DFT results

1. [Pd(C2H8N2)(H2O)2]2+ (solvent: water), square planar, singlet, ligand bound by 2 amine N; ligand, in any protonation state: ethylenediamine: ωB97M-V/SMD//B3LYP-D4 with no outer waters Pd IAO atomic charge 0.93 e, intrinsic atomic orbital charge on the ethylenediamine ligand 0.72 e, IAO group charge averaged over the water ligands 0.18 e, IAO partial charge of the most positively charged hydrogen atom 0.449 e
2. aqueous [Pd(C3H4N2)(H2O)3]²⁺, square planar, singlet, ligand bound by 1 ring N, protonated at ring N; ligand, in any protonation state: imidazole: ωB97M-V/SMD//B3LYP-D4 with no outer waters Pd IAO atomic charge 1.03 e, intrinsic atomic orbital charge on the imidazole ligand 0.36 e, IAO group charge averaged over the water ligands 0.20 e, IAO partial charge of the most positively charged hydrogen atom 0.454 e
3. [Pd(OH)4]2− in water, square-planar geometry, singlet state: ωB97M-V/SMD//B3LYP-D4 with no outer waters Pd IAO atomic charge 0.90 e, average IAO charge per hydroxide ligand -0.73 e, IAO partial charge of the most positively charged hydrogen atom 0.361 e
4. [Pd(NH2OH)2(H2O)2]2+ (solvent: water), square planar, singlet, ligand bound by 2 amine N, protonated at O on N ×2; ligand, in any protonation state: hydroxylamine: ωB97M-V/SMD//B3LYP-D4 with no outer waters Pd IAO atomic charge 0.95 e, average net charge per NH2OH ligand from IAO population analysis 0.35 e, IAO group charge averaged over the water ligands 0.18 e, IAO partial charge of the most positively charged hydrogen atom 0.450 e